Computed values

Calculations on 2L MoSSe (SeMoS–SMoSe, AbA BcB stacking) (1 GPa out-of-plane compression, bottom-to-top site notation, anions capitalized) with r²SCAN+rVV10 (remark: not checked against measurements) yield an interlayer electron transfer (bottom to top) of 2.74 ×10¹² cm⁻².